First-principles data

SevenNet-0 (machine-learned potential) predicts that a Hf$_\text{Ba}$ center (site 1 of 3) in hexagonal perovskite Ta$_4$Ba$_5$O$_{15}$ (site fraction 1/5) has a ΔE$_{sub}$ of 2.9 eV. rSCAN predicts that a P$_\text{O}$ center (next to 1 W) in hexagonal WO$_3$ (P6$_3$/mcm, No. 193) (site fraction 1/18) (remark: doubtful: it includes the strain energy of another functional's geometry) has a ΔE$_{sub}$ of 5.7 eV. r2SCAN+SOC gives an In$_\text{Ga}$ center (9-fold site) in Ga$_4$Nb$_5$ (P6$_3$/mcm, No. 193) (site fraction 1/16) (remark: doubtful: it includes the strain energy of another functional's geometry) a ΔE$_{sub}$ of 1.0 eV. r2SCAN+D3(BJ) predicts that a Sn$_\text{In}$ center in InAg$_2$Au (I-4m2, No. 119) (site fraction 1/8) (remark: doubtful: it includes the strain energy of another functional's geometry) has a ΔE$_{sub}$ of 0.4 eV.